Computed values

Within B3LYP, Rh15(B6AsO18)(BO3)10 (space group R-3) is found to have a calculated band gap with spin-orbit coupling of 3.05 eV, a density of 5.71 g/cm³ and an energy above competing phases of 23 meV/atom.
Mg<sub>32</sub>TeSe<sub>25</sub>S<sub>6</sub> (space group R3m) was studied in DFT-r2SCAN, where its net moment equals 0.00 μB/atom.
Within DFT-r2SCAN, MnCoAs<sub>2</sub> (space group P-3m1) is found to have a bulk modulus of 112 GPa.
Nb<sub>2</sub>B (space group I4/mcm) was studied in DFT-r2SCAN, where its energy of formation equals -0.50 eV/atom.